Calculations on Zr4PdPtSi4 (C2/m, No. 12) with PET-OMat-S (machine-learned potential) yield a ΔEf of -1.00 eV atom⁻¹.
Calculations on Na6S2Se (I4/mmm, No. 139) with PBEsol+D3 (remark: doubtful: it includes the strain energy of another functional's geometry) yield a ΔEf of -1.11 eV atom⁻¹.
Calculations on Hf3NbCN3 (P4/mmm, No. 123) with r2SCAN meta-GGA yield a ΔEf of -1.59 eV atom⁻¹.
With r2SCAN+SOC, we obtain for InAl3BiAs3 (Pm) (remark: doubtful: it includes the strain energy of another functional's geometry) a ΔEf of -0.37 eV atom⁻¹.
Calculations on Ti5MoCo4 (P4/mmm, No. 123) with DFT (PBEsol) yield a ΔEf of -0.35 eV atom⁻¹.
With r2SCAN meta-GGA, we obtain for BaYAgS3 (Cmcm) a ΔEf of -1.92 eV atom⁻¹.
With optB88-vdW, we obtain for NbPt (Pmma) a ΔEf of -0.66 eV atom⁻¹.
Calculations on TiNbWAl9 (Fmm2, No. 42) with HSE06 hybrid DFT yield a ΔEf of -0.40 eV atom⁻¹.
Calculations on BeZn3S4 (P-43m, No. 215) with r2SCAN meta-GGA yield a ΔEf of -1.03 eV atom⁻¹.
Calculations on Ta5As2P3 (P-6m2, No. 187) with HSE06 hybrid DFT yield a ΔEf of -0.96 eV atom⁻¹.
Calculations on SrBaBr2 (R-3m, No. 166) with RPA@r2SCAN yield a ΔEf of -1.75 eV atom⁻¹.
With SevenNet-l3i5 (machine-learned potential), we obtain for Ta4CN (I-4m2, No. 119) a ΔEf of -0.62 eV atom⁻¹.
With TM, we obtain for La3Y3Zn3Mg2Al (Imm2, No. 44) (remark: doubtful: it includes the strain energy of another functional's geometry) a ΔEf of -0.22 eV atom⁻¹.
With PET-MAD-S 1.6 (machine-learned potential), we obtain for SrGeF (R-3m) a ΔEf of -2.39 eV atom⁻¹.
Calculations on CdHgZnTe3 (Cm, No. 8) with rev-vdW-DF2 (remark: doubtful: it includes the strain energy of another functional's geometry) yield a ΔEf of -0.27 eV atom⁻¹.
Calculations on Ta2NbCN2 (Pm) with r2SCAN+SOC yield a ΔEf of -1.02 eV atom⁻¹.
Calculations on CaZnSn (P4/nmm) with SCAN+rVV10 yield a ΔEf of -0.56 eV atom⁻¹.
Calculations on MgMoAu2 (P4/mmm, No. 123) with HSE06 hybrid DFT (remark: doubtful: it includes the strain energy of another functional's geometry) yield a ΔEf of 0.00 eV atom⁻¹.
Calculations on NbIrZn (P-62m) with DFT (PBEsol) yield a ΔEf of -0.41 eV atom⁻¹.
With DFT-LDA, we obtain for CsLuSe2 (P6_3/mmc, No. 194) (remark: doubtful: it includes the strain energy of another functional's geometry) a ΔEf of -1.70 eV atom⁻¹.
With r2SCAN meta-GGA, we obtain for PtZnGa (P-62m, No. 189) a ΔEf of -0.51 eV atom⁻¹.
Calculations on Ca2N2F (C2/c, No. 15) with DFT (PBEsol) yield a ΔEf of -1.69 eV atom⁻¹.
Calculations on defect chalcopyrite ZnIn2Te4 with PET-OMat-S (machine-learned potential) yield a ΔEf of -0.39 eV atom⁻¹.
Calculations on NaAlSe2 (R-3m, No. 166) with DFT (PBEsol) yield a ΔEf of -1.01 eV atom⁻¹.
With HSE06 hybrid DFT, we obtain for CaSn2S3 (I4/mmm) a ΔEf of -0.98 eV atom⁻¹.
Calculations on BaMnSn (P4/nmm, No. 129) with DFT (PBEsol) yield a ΔEf of -0.24 eV atom⁻¹.
With PET-OMat-S (machine-learned potential), we obtain for ZnNi2Ga (P4/mmm, No. 123) a ΔEf of -0.32 eV atom⁻¹.
With r2SCAN meta-GGA, we obtain for InGaSTe2 (Cc) a ΔEf of -0.53 eV atom⁻¹.
With PET-OMat-S (machine-learned potential), we obtain for Ba3Sr (Fm-3m, No. 225) a ΔEf of 0.00 eV atom⁻¹.
Calculations on ZrW3B4 (Pmm2, No. 25) with PET-OMAD-S (machine-learned potential) yield a ΔEf of -0.55 eV atom⁻¹.
Calculations on TaRu3In2 (P4/mmm, No. 123) with DFT-LDA yield a ΔEf of -0.20 eV atom⁻¹.
With r2SCAN meta-GGA, we obtain for WRhPtNi (I-4m2) a ΔEf of -0.25 eV atom⁻¹.